DFT results

formula; space group; theory; formation energy [eV/atom]
Ti6TeSe3; Amm2; r2SCAN+rVV10; -0.96